DFT results

At the r²SCAN+rVV10 level, a film of Pb(001) on BeO(101̄0) (remark: this method failed a lab check: a work of adhesion's change between two substrates) shows an interfacial cleavage energy of 0.350 J/m², a work of adhesion (capped at twice the metal surface energy) of 0.351 J/m² and a Young contact angle θY of 104 °.